DFT (PBEsol) run on CSc2Se (11-20) surface (R-3m), 5.3 Å thick layer (remark: doubtful: it includes the strain energy of another functional's geometry) finished: specific surface energy = 1.82 J m-2
r2SCAN+D3(BJ) run on MoSTe (R3m), two-dimensional crystal, 1L nanosheet finished: hole conductivity effective mass (directional harmonic mean) = 4.529 mₑ